Calculations on monoclinic Hg$_3$AgPd$_3$ (C2/m) with PBEsol (remark: doubtful: the cell and its end members may not have kept one structure) yield a formation energy referenced to the Immm phases of Pd$_3$Ag$_4$ and Pd$_3$Hg$_4$ of -41.77 meV/atom.